Simulation summary

Task: estimate the r2SCAN+rVV10 result for a free-standing (112) film of 8 cation layers cut from tetragonal (P42/nmc) Hf0.5Zr0.5O2 (indexed on a 3.6 × 3.6 × 5.2 Å cell, Hf and Zr in alternate planes, with 3 HF taken up on each face per 37 Å² cell) (remark: not checked against measurements; it may have no barrier to the lower form; only metastable).
Answer: surface stress along the cell's 5.06 Å edge (positive if tensile) -0.70 N/m, surface stress perpendicular to the cell's 5.06 Å edge (positive if tensile) -0.13 N/m and magnitude of the shear surface stress along the cell's 5.06 Å edge 0.01 N/m

Task: estimate the r2SCAN+rVV10 result for a vacuum-separated ZrO$_{2}$ (001) slab containing 6 cation planes and constructed from the non-centrosymmetric orthorhombic structure (space group Pca2_1) (c as polar axis, positive polar surface decorated with Cl⁻ and negative one with H⁺, areal density 1 per 27 Å² each) (remark: not checked against measurements).
Answer: surface stress along the cell's 5.06 Å edge (positive if tensile) 0.90 N/m, surface stress perpendicular to the cell's 5.06 Å edge (positive if tensile) -1.49 N/m and magnitude of the shear surface stress along the cell's 5.06 Å edge 0.88 N/m